According to r²SCAN, an In atom (bonded to 6 O; 2.98 Å from the defect) at interstitial H (charge +1; as a hydroxyl; nearest metals Ga at 2.3 Å, In at 2.6 Å, In at 2.6 Å, Ga at 2.7 Å and Ga at 2.7 Å) in amorphous In-Ga mixed oxide with a molar In-to-Ga ratio of 1:2 (remark: such values missed their lab check, which had only other elements; a learned potential made the glass) has a QCC C_Q for In-115 of -322 MHz and an electric field gradient asymmetry parameter of 0.50.
According to PBEsol, substitutional Nb paired with a vacancy in Ag (elemental silver) (Fm-3m, #225) (in the lowest-lying minimum on its diffusion path) has a m_loc (solute) of 0.0 μB and a change in total magnetic moment due to the defect of 0.0 μB.
According to r²SCAN, a freestanding 1.09-nm-thick (110)-oriented thin film of Ru2Al3 (I4/mmm, #139) (5-layer slab at 300 K, current in the [1-10] direction) (remark: not checked against measurements) has a Sharvin conductance per unit width of 6.88 G₀/nm, an area-specific ballistic conductance G_bal/A of 0.490 ×10¹⁵ S/m², a ratio of ballistic conductance per cross-sectional area to that of the bulk of 0.954 and a (σ/τ)/(σ/τ)_bulk at equal constant τ of 0.671.
At the DD-r²SCAN level, a Si-on-C antisite defect paired with the O interstitial in 4H-carborundum (P6_3mc, #186) (hexagonal C site, spin moment 0 μB in charge state +2 and 1 μB in charge state +1, metastable in charge state +1) (remark: one charge is never the lowest (negative U); such values missed their lab check) shows a full width at half maximum of the emission band at 0 K for hole capture at charge +1 of 0.36 eV.
At the optB88-vdW//rev-vdW-DF2 level, CH2N* → CH2* + N* on Al/Cu-terminated θ-CuAl2(101) (remark: the same calculation in rev-vdW-DF2 missed its lab check) shows an activation energy from the adsorbed reactant of 1.30 eV.
According to HSE06, an In atom (bonded to 6 O at 2.06 to 2.41 Å; 2.3 Å from the defect's centre; 5.4 Å into the amorphous InGa3Zn2O8 from the other interface) at an O vacancy (charge 0; 6.5 Å into the amorphous InGa3Zn2O8 from the interface) in a stack of amorphous Al2O3 on amorphous InGa3Zn2O8 (remark: one small model of the interface) has an IAO atomic charge of indium in the electronic ground state of 1.13 e.
According to r²SCAN ΔSCF on r²SCAN+rVV10 geometries, a surface Al atom (bonded to 3 N; 2.0 Å below the adsorbate-free surface's top heavy atom) beside intact adsorbed MoO2Cl2 on AlN(0001) with 3/4 ML of F (1 ML = one per top-layer Al atom) (areal coverage of 1.00 per square nanometer) (remark: its lab check passed, but had no case like this; the slab has an unscreened polarization field; a bond of the surface opens) has a screening component of the substrate-referenced aluminum 2p3/2 binding-energy shift of 0.18 eV.
According to HSE06, an O atom (bonded to 3 Al at 1.77 to 1.93 Å; 4.6 Å into the amorphous Al2O3 from the interface) in a stack of Al2O3/GaSb(001) stack (Ga-terminated substrate) (remark: one small model of the interface) has an IAO atomic charge of oxygen in the electronic ground state of -0.90 e.